Computed values

Crystal  Space group  experiment  Method  Result
AlSb  Cmcm  AlSb (F-43m): density = 4.26 g/cm³ (300 K), cohesive energy = 160 kcal/mol, or 3.47 eV per atom  GGA-PBE  crystallographic density Dx 5.13 g/cm^3; E_hull (compound itself excluded from the hull) 194 meV per atom; cohesive energy per atom 3.04 eV per atom; Fermi-level density of states 0.40 per eV per atom
MgCl2·H2O  P21  -  rev-vdW-DF2  crystallographic density Dx 2.07 g/cm^3; E_hull (compound itself excluded from the hull) 13 meV per atom
Cd2Mn3Te5  Cm  -  r2SCAN+rVV10  crystallographic density Dx 5.87 g/cm^3; E_hull (compound itself excluded from the hull) 81 meV per atom; cohesive energy per atom 3.02 eV per atom
KTlAg2S2  Pm  -  r2SCAN+rVV10  crystallographic density Dx 5.70 g/cm^3; E_hull (compound itself excluded from the hull) 46 meV per atom; cohesive energy per atom 3.14 eV per atom
Nb5Ni4As4  I4/m  -  GGA-PBE  crystallographic density Dx 8.66 g/cm^3; E_hull (compound itself excluded from the hull) 0 meV per atom; cohesive energy per atom 5.61 eV per atom; Fermi-level density of states 0.54 per eV per atom
Si2H5Cl2  P1  -  r2SCAN+D4  crystallographic density Dx 1.39 g/cm^3
Rb4TeBr2  R-3m  -  r²SCAN  crystallographic density Dx 2.83 g/cm^3; E_hull (compound itself excluded from the hull) 61 meV per atom; cohesive energy per atom 2.72 eV per atom
Ba2ZnO3  Cmcm  -  r²SCAN  crystallographic density Dx 6.38 g/cm^3; E_hull (compound itself excluded from the hull) 188 meV per atom; cohesive energy per atom 4.61 eV per atom
CoMnTi2O6  P1  -  r2SCAN+U  crystallographic density Dx 4.76 g/cm^3
GdScB4C4  P4/m  -  r²SCAN  crystallographic density Dx 4.97 g/cm^3; E_hull (compound itself excluded from the hull) 61 meV per atom; cohesive energy per atom 6.79 eV per atom; Fermi-level density of states 0.17 per eV per atom
PtI3Cl  P-1  -  r2SCAN+rVV10  crystallographic density Dx 6.27 g/cm^3; E_hull (compound itself excluded from the hull) 26 meV per atom; cohesive energy per atom 2.64 eV per atom
CsMnAu4Ga3  P1  -  r²SCAN  crystallographic density Dx 9.77 g/cm^3; E_hull (compound itself excluded from the hull) 36 meV per atom; cohesive energy per atom 3.20 eV per atom; Fermi-level density of states 0.28 per eV per atom
SrMn2SiAs  P4/mmm  -  r²SCAN  crystallographic density Dx 4.89 g/cm^3; E_hull (compound itself excluded from the hull) 101 meV per atom; cohesive energy per atom 3.84 eV per atom; Fermi-level density of states 0.12 per eV per atom
Cs12Fe2Mo4O21  P1  -  r2SCAN+U  crystallographic density Dx 4.01 g/cm^3; E_hull (compound itself excluded from the hull) 59 meV per atom
CdI2-type TiCl2  -  density = 3.13 g/cm³ (C6)  r2SCAN+U+rVV10  crystallographic density Dx 2.86 g/cm^3
BaCd2MnTe4  P3121  -  r2SCAN+rVV10  crystallographic density Dx 5.46 g/cm^3; E_hull (compound itself excluded from the hull) 64 meV per atom; cohesive energy per atom 3.16 eV per atom